Simulation summary

| crystal | space group | case | functional | result |
|---|---|---|---|---|
| LaNiSi2(131) | Cmcm | non-spin-polarized | DFT (PBEsol) | surface energy γ 1.40 J m⁻² |
| Sc3Ni4Si4(121) | Immm | non-spin-polarized | r2SCAN+rVV10 | surface energy γ 1.93 J m⁻² |
| CsMnH3 | P63/mmc | - | r2SCAN meta-GGA | calculated E_g 1.41 eV |
| Zr5N6 | C2/m | - | phonons alone in r2SCAN, at 300 K | electron mean free path λ at 300 K (r2SCAN, with any SOC correction) 3.9 nm; phonon-limited electrical resistivity at 300 K (r2SCAN, including any spin-orbit correction) 42.55 μΩ·cm |
| CuVO3 | P-1 | temperature: 600, bands: hse06, carriers: electrons, doping: 19 | strained cells' stresses (r2SCAN+U) | AMSET input longitudinal modulus 63 GPa |
| CrCo3As4 | Pm | - | r2SCAN meta-GGA | V/N 14.1 Å³/atom |
| Hf2Zr3N4 | C2/m | spin-orbit: if heavy | Eliashberg theory (on r2SCAN's linear response, with PBEsol's spin-orbit correction) | T_c (isotropic Migdal–Eliashberg) 7.6 K; anisotropic Migdal–Eliashberg critical temperature T_c (r²SCAN, SOC-corrected where applicable) 9.0 K; electron-phonon coupling constant λ 0.74; logarithmic average phonon frequency ω_log in r2SCAN, including any spin-orbit correction 24.5 meV; linear specific heat coefficient γ_el (r2SCAN, incl. any SOC correction) 15.94 mJ/(mol K²); intrinsic London penetration depth from r²SCAN, with any correction for spin-orbit coupling 62 nm |
| Hf2NbMn3 | Amm2 | - | r2SCAN meta-GGA | formation energy -0.10 eV per atom |
| MgBeSe2 | I-42d | - | PBEsol, with HSE06's band energies | weighted mobility of holes 44 cm2/V·s; hole mobility perpendicular to the c axis in a tetragonal, trigonal or hexagonal crystal 51 cm2/V·s |
| GeSi7 | P-43m | - | r2SCAN meta-GGA | attenuation length at a wavelength of 30.4 nm from time-dependent DFT 169.4 nm; attenuation length at a wavelength of 58.4 nm from time-dependent DFT 92.9 nm; 30.4 nm reflectivity calculated with time-dependent DFT 0.15 %; 58.4 nm reflectivity calculated with time-dependent DFT 5.2 % |
| half-Heusler MgPdSb | - | - | r2SCAN meta-GGA | mass per unit volume 6.73 g/cc; formation energy with respect to competing phases -52 meV/atom; cohesive energy 3.45 eV per atom; electronic DOS g(E_F) 0.40 per eV per atom |
| La3Mg2Ga9 | Immm | - | r2SCAN meta-GGA | bulk modulus B_0 67 GPa |